DFT results

the gas-phase dissociation Mo(NtBu)2Cl → Mo(NtBu)2 + Cl was studied in ωB97M-V//ωB97X-D3(BJ) (remark: not checked against measurements; a ground state's spin is unsure), where its BDE at 0 K equals 4.76 eV.

Within r2SCAN+rVV10, Mo(CO)6 on the (101) face of low-cristobalite SiO2 bearing 4.9 single silanol groups per nm² (0.61 intact molecules per nm²) (remark: this method missed its lab check) is found to have an adsorption energy, negative when adsorption is favourable of -0.56 eV.

the second intermediate in the aqueous cleavage of the Si-N bond of Si(NHSiH3)F2-NHSiH3 (a cluster model of silicon nitride) by acid hydrolysis with H3O⁺ (3 further explicit waters, etchant at 1 mol/L, associative path; at this point: adduct) was studied in ωB97M-V/SMD//B3LYP-D4, where its Wiberg bond index (WBI) for the Si-N bond to the departing group equals 0.51, its IAO net charge q(Si) of the central atom equals 1.90 e, its charge of the departing N atom in the intrinsic atomic orbital basis equals -0.95 e and its new-bond Si–O Wiberg index equals 0.68.

Within HSE06 on r2SCAN geometries, an O atom (bonded to 1 In and 2 Ga; 2.92 Å from the defect) at an O vacancy holding one H (charge -1; as H on metal; the missing O was bonded to 1 In and 3 Ga; nearest metals In at 2.0 Å, Ga at 2.1 Å, Ga at 2.2 Å, Ga at 2.4 Å and Ga at 3.2 Å) in amorphous indium-gallium oxide (1:2 In:Ga) (remark: such values missed their lab check; a learned potential made the glass; metals trap two of the electrons, and in HSE06 such forms are almost never as stable as charge +1) is found to have a C_Q(¹⁷O) of 4.73 MHz.

the gas-phase reaction SiCl3(CH2CH2CH3) + SiH(NH2)3 → SiHCl2(CH2CH2CH3) + SiCl(NH2)3 (second reactant: a molecular model of a hydride on nitride; surface modeled: silicon nitride) was studied in PBE0-D3(BJ)//ωB97X-D3(BJ) (remark: not checked against measurements), where its activation enthalpy ΔH‡ at 298 K for the singlet pathway from isolated reactants equals 112.9 kJ/mol.

Within r2SCAN, an In atom (neighbours O at 2.09, 2.11, 2.15, 2.15 and 2.31 Å; nearest metal In at 3.09 Å; 2.41 Å from the defect) at an O vacancy (charge +1; the missing O was bonded to 3 In; nearest metals In at 2.3 Å, In at 2.4 Å, In at 2.8 Å, In at 3.0 Å and In at 3.2 Å) in amorphous indium-zinc oxide (5:1 In:Zn) (remark: a learned potential made the glass; it may ionize in a larger cell; this form is never the stable one in HSE06) is found to have an atomic s spin population ρ_s in the PAW sphere of 0.008 electrons, an α minus β p-electron population in the atom's PAW sphere of 0.005 electrons and a spin-up minus spin-down d occupation in the atom's PAW sphere of 0.004 electrons.

Within HSE06, Lu5Ge3 in P63/mcm (r2SCAN lattice parameters and atomic positions) is found to have a Fermi velocity averaged over the Fermi surface of 3.64 ×10⁵ m/s.

Within r2SCAN+rVV10, one Na atom on suspended single-layer 1H-MoS2 with one O substituting for S on the upper side (adsorption from the upper side, 81 sheet atoms per supercell) (remark: the spin state depends on the k-mesh) is found to have a HOMO energy relative to the vacuum level on the atom's side of -3.90 eV and a LUMO energy relative to the vacuum level on the atom's side of -3.83 eV.

Within DD-RSH-CAM, H on N's site in h-BN in P63/mmc is found to have a closest hydrogen–boron distance, charge state +2 of 1.45 angstrom, a displacement of H from the lattice site in charge state +2 of 0.27 angstrom, a closest hydrogen–boron distance, charge state 0 of 1.17 angstrom, a displacement of H from the lattice site in charge state 0 of 1.43 angstrom, a closest hydrogen–boron distance, charge state -1 of 1.16 angstrom and a displacement of H from the lattice site in charge state -1 of 1.46 angstrom.

Within scalar-relativistic r2SCAN, an isolated H⁰–Lu⁰ atom pair (lowest-lying electronic state obtained) is found to have an ε_HOMO(R = 0.7 Å) of -4.25 eV, an ε_HOMO(R = 0.8 Å) of -4.26 eV, an ε_HOMO(R = 0.9 Å) of -4.11 eV, an ε_HOMO(R = 1 Å) of -4.00 eV, an ε_HOMO(R = 1.1 Å) of -3.93 eV and an ε_HOMO(R = 1.2 Å) of -3.91 eV.

A surface Ir atom (bonded to 9 Ir, and to C of the adsorbate; 0.1 Å above the adsorbate-free surface's top heavy atom; one of 2 alike) beside intact adsorbed C2H2 on clean (111) surface of iridium (surface concentration Γ = 0.98 nm⁻²) was studied in r2SCAN ΔSCF on r2SCAN+rVV10 geometries, where its E_B(Ir 4f7/2) (E_F = 0, calibrated to one experimental line) equals 60.60 eV, its XPS chemical shift of Ir 4f7/2 from the substrate component equals -0.21 eV, its Ir 4f7/2 initial-state shift vs. the substrate line equals -0.33 eV and its Ir 4f7/2 final-state shift vs. the substrate line equals 0.12 eV.

Within ωB97M-V//ωB97X-D3(BJ), gaseous InMe(OMe) (name: methoxo(methyl)indium) (remark: not checked against measurements) is found to have a vertical IE of 7.56 eV, an adiabatic ionization energy of 6.57 eV, a vertical EA of 1.36 eV, an adiabatic electron affinity (EA_a) of 1.74 eV and a first VDE of the corresponding monoanion of 2.04 eV.

Within transition-state theory on optB88-vdW//r2SCAN+rVV10, the reaction [C6H5N]H* + HfCp(NMe2)3 → [C6H5N]Hf(C5H5)(NMe2)2* + HNMe2 (HfCp(NMe2)3 = (cyclopentadienyl)tris(dimethylamido)hafnium) at a full inhibitor layer of aniline (bound by aniline + OH* → C6H6N* + H2O; 4.2 per nm²), less one molecule per cell, on amorphous HfO2 with 6.7 OH per 100 Å² of surface (10 Pa gas pressure, 1.19 nm² cell) (remark: not checked against measurements; an unconfirmed saddle; one patch of a glass that a learned potential made; with estimated vibrations) is found to have a log10 of the surface reaction rate constant relative to the adsorbed state, k in s⁻¹, T = 250 °C of -6.8.

Within r2SCAN-D4/SMD//B3LYP-D4, the cleavage by aqueous H3PO4 of the Zr–N bond in a Zr(OH)3-NH2 cluster modeling the oxidized surface of zirconium nitride (microsolvated by 3 extra waters, 1 mol/L etchant, metal binds the entering ligand first) (remark: this method missed its lab check; the metal has fewer neighbors than in many solids, so may react far more easily than its film; the metal may hold too few waters; ωB97M-V's barriers on metals are below measured ones) is found to have a Gibbs energy of activation at 25 °C taken as the largest increase from the reactants or any preceding minimum of 43.4 kJ/mol and a decadic logarithm of the Eyring–Polanyi rate per bond in s⁻¹ at 25 °C with etchant at 1 mol dm⁻³ of 5.2.

A Ga atom (neighbours O at 1.87, 1.94, 2.00, 2.00 and 2.03 Å; nearest metal Ga at 2.95 Å; 1.85 Å from the defect) at an O vacancy (charge +1; the missing O was bonded to 3 Ga; nearest metals Ga at 1.8 Å, Ga at 1.9 Å, Ga at 2.1 Å, Zn at 2.7 Å and Ga at 3.6 Å) in amorphous indium gallium zinc oxide with an atomic ratio of In:Ga:Zn = 1:2:1 was studied in LAK on r2SCAN geometries (remark: not checked against measurements; a learned potential made the glass; the isotropic part lacks core polarization; this form is never the stable one in HSE06), where its A_iso(⁶⁹Ga) equals 24.2 MHz, its gallium-69 principal hyperfine value of least magnitude equals 11.3 MHz, its intermediate-magnitude ⁶⁹Ga A-tensor principal component equals 13.3 MHz and its ⁶⁹Ga hyperfine coupling A_zz (largest-magnitude principal value) equals 48.0 MHz.

Within HSE06, interstitial nitrogen (N_i) in 4H-SiC (total magnetization (μB): 1 for q = +2, 0 for q = +1) is found to have a (+2/+1) CTL above the VBM of 0.11 eV and a (+2/+1) CTL below the CBM of 3.03 eV.

the (32-53) twin boundary in WC-type WC was studied in r2SCAN (remark: not checked against measurements), where its grain-boundary energy γ_GB equals 3.97 J m⁻² and its excess volume divided by interface area, δV equals 0.29 angstrom.

Within ωB97M-V//ωB97X-D3(BJ), the gas-phase ion-pair formation e⁻ + SiHMe2 → SiHMe⁺ + CH3⁻ + e⁻ (remark: not checked against measurements) is found to have a 0 K thermochemical limit for the reaction of 10.88 eV.

YPd2O4 in I41/a (r2SCAN lattice parameters and atomic positions) was studied in r2SCAN with spin–orbit coupling + Boltzmann transport with a constant relaxation time (remark: the same calculation in r2SCAN missed its lab check on Hall coefficients for a constant mean free path; the mean Hall coefficient's sign depends on the scattering that is assumed; so anisotropic that a polycrystal's value can lie far from the mean; numerically unsure, as it hardly conducts in one direction), where its ordinary low-field Hall coefficient R_H for B ∥ a at 295 K (negative for electrons) equals -5.40 ×10⁻¹⁰ m³/C, its weak-field ordinary Hall constant at 295 K for a c-axis field (positive if hole-like) equals 0.777 ×10⁻¹⁰ m³/C and its ordinary R_H at 295 K (low-field limit, directional average, negative if electron-like) equals -3.34 ×10⁻¹⁰ m³/C.

Within ωB97X-D3(BJ), gaseous SnH2(NMe2)⁻ (singlet, anion of: (dimethylamido)dihydridotin) is found to have a minimum center–ligand bond length r(Sn–H) of 1.794 angstrom, a longest Sn–H distance from the central atom to a ligand of 1.815 angstrom, an interatomic distance d(Sn-N) of 2.138 angstrom, a H-Sn-H bond angle of 92 degrees, a smallest angle subtended at tin by its hydrogen and nitrogen neighbours of 93 degrees and a maximum H-Sn-N angle of 94 degrees.

the reaction Mo((CH3)3CNH)((CH3)3CN)(NH2)* → Mo((CH3)3CNH)((CH3)3CN)(NH)* + H* on Mo/N-terminated β-Mo2N(001) was studied in r2SCAN+rVV10//rev-vdW-DF2 (remark: this method puts whole depositions too far uphill; the program warned about an electronic state), where its reaction energy with each species adsorbed separately equals 0.03 eV.

An O atom (bonded to 2 In and 2 Zn; 3.23 Å from the defect) at an O vacancy (charge 0; the missing O was bonded to 2 In and 2 Zn; nearest metals Zn at 1.6 Å, Zn at 1.7 Å, In at 1.9 Å, In at 2.6 Å and Ga at 3.4 Å) in amorphous indium gallium zinc oxide with an atomic ratio of In:Ga:Zn = 2:1:2 was studied in HSE06 on r2SCAN geometries (remark: such values missed their lab check; a learned potential made the glass), where its C_Q(¹⁷O) equals 1.84 MHz.

the gas-phase dissociative ionization e⁻ + HfBr(NMe2)3 → HfBr(NMe2)2⁺ + NMe2 + 2 e⁻ was studied in PBE0-D3(BJ)//ωB97X-D3(BJ) (remark: not checked against measurements), where its 0 K thermochemical limit for the reaction equals 10.02 eV.

Zn on In's site in InGaZnO4 in P2/m (Ga and Zn ordered in rows, charge 0, spin 1/2, on the In site with 6 O at a mean 2.19 Å, about C2h symmetry, nucleus: O with 2 Zn at 2.00 to 2.04 Å and 2 In at 2.18 Å, with the most spin, mean of 4 alike) was studied in r2SCAN on HSE06 geometries, where its ¹⁷O quadrupole coupling constant equals -2.66 MHz and its integrated spin magnetization in the atom's Voronoi volume equals 0.152 electrons.

A substitutional phosphorus impurity at the oxygen site (P_O) in monoclinic Ga2O3 (threefold-coordinated O site with two tetrahedral Ga neighbors, -1 charge state, P displaced off-site, free-carrier scattering neglected, defect concentration 1×10²⁰ cm⁻³, lattice parameters b < c < a) was studied in HSE06 (partly with r2SCAN force constants) + T-matrix and Boltzmann transport (remark: the same calculation in r2SCAN missed its lab check on dopants that give free carriers; the defect's scattering is probably a little low), where its lattice thermal conductivity κ_lat in the [100] direction at room temperature equals 10.0 W/(m K), its lattice contribution to the thermal conductivity along [010] at room temperature equals 15.0 W/(m K) and its κ_ph (⊥ ab, T = 300 K) equals 13.3 W/(m K).

the reaction Ru(C2H5)Cp(CO)2* → Ru(C2H5)Cp(CO)* + CO* on Ru(0001) precovered with 5.0 C2H5 per nm² (supercell area of 1.59 nm²) was studied in optB88-vdW//rev-vdW-DF2 (remark: the same calculation in rev-vdW-DF2 missed its lab check on clean surfaces' barriers; the layer rearranges into a higher form than its reference, and a lower one may exist; the search may have missed a lower arrangement of the layer), where its intrinsic activation energy of the surface step, from the adsorbed reactant equals 0.72 eV and its transition-state level on the energy profile, with the gas-phase reactant as zero equals -0.65 eV.

Within ωB97X-D3(BJ), the product complex of the gas-phase ligand exchange AlF3 + SiH2I2 → AlF2I + SiH2FI (singlet) is found to have a silicon–fluorine distance for the bond that the reaction forms of 1.68 angstrom and a Si-F MBO (bond formed on reaction) of 0.79.

The reaction Ru(EtCp)2 → Ru(EtCp)* + EtCp* (Ru(EtCp)2 = bis(ethylcyclopentadienyl)ruthenium) on hydroxylated ZrO2(-111) in the monoclinic phase, with 4.5 bridging OH/nm² (surface cell area 1.33 nm²) was studied in HSE06-D3(BJ)//r2SCAN+rVV10 (remark: r2SCAN+rVV10 missed its lab check on barriers; the saddle may be that of another motion), where its barrier height measured from the adsorbed state equals 2.50 eV and its apparent activation energy relative to the separated reactants equals 1.18 eV.

Within r2SCAN+rVV10//rev-vdW-DF2, bond scission in CH3C* to give CH3* and a carbon adatom on the Al-terminated (110) facet of γ-TiAl (remark: the same calculation in rev-vdW-DF2 missed its lab check; the slab's lower magnetic state isn't used) is found to have an intrinsic activation energy of the surface step, from the adsorbed reactant of 1.42 eV.

adsorption system of SnH4 on hydroxylated Al2O3(0001) (α phase), 15.3 bridging OH nm^-2 (0.73 intact molecules per nm²) was studied in r2SCAN+rVV10, where its net charge of the adsorbed species by Bader partitioning equals 0.02 e and its change in vacuum level on adsorption equals 0.18 eV.

Within scalar-relativistic r2SCAN, an isolated Kr⁰–Au⁰ atom pair (lowest-lying electronic state obtained) is found to have an ε_HOMO(R = 1.4 Å) of -3.60 eV, an ε_HOMO(R = 1.5 Å) of -3.73 eV, an ε_HOMO(R = 1.6 Å) of -3.88 eV, an ε_HOMO(R = 1.8 Å) of -4.20 eV, an ε_HOMO(R = 2 Å) of -4.57 eV and an ε_HOMO(R = 2.2 Å) of -4.93 eV.

Within r2SCAN+rVV10, the reaction Hf-O + HCl → Hf-Cl + H-O of one molecule with one Hf-O bond in HfSiO4 in the amorphous state (mean value for 2 representative bonds) (remark: barely checked against measurements; a learned potential made the glass; probably about 0.2 eV too low, to judge by coupled cluster on molecules; the search is unsure in glasses with a metal; many such bonds gave no path; the molecule may have easier ways to react; at some sites the attacked bond doesn't fully break) is found to have a saddle-point energy (isolated molecule + pristine glass taken as zero) of 0.71 eV.